DFT results

[PBEsol ΔSCF on r2SCAN geometries] alpha-quartz silicon(IV) oxide, Hf–Cu complex (Hf_Si–Cu_i), charge +1, atom: Cu with 4 O at 2.05 to 2.14 Å, part of the defect (remark: such values missed their lab check, which had only other elements): core-level Cu 2p binding-energy shift (relative to interstitial Cu at charge +1) = -0.28 eV